{"formula": "otherwise H-covered Si(110)", "case": "band of the symmetric Si-H stretch of SiH2 bonded to Cl and Ge (one mode per cell) at the reacting site after the step SiH2Cl2(g) → SiH2Cl* + Cl* (at two bonded surface atoms (bare Ge and bare Ge)), 1.3 nm² cell", "xc": "DFT-PBEsol", "remark": "the product may have lower forms", "harmonic frequency ω [cm-1]": 2141}
{"formula": "amorphous SiO2 with 4.1 OH per nm²", "case": "band of the bend of OH bonded to Si (mixed with the Si-O stretch of OH bonded to Si; motion of the slab's own bonds; the lower in wavenumber of 2 such; one mode per cell) at the reacting site before the step O-H* + Si2Cl6 → O-Si(SiCl3)Cl2* + HCl (SiCl3 = trichlorosilyl), 1.5 nm² cell", "xc": "rev-vdW-DF2", "remark": "such values missed their lab check in r2SCAN+rVV10; one small patch, and a learned potential made the glass; less sure, as it couples to atoms that were held", "harmonic frequency ω [cm-1]": 817}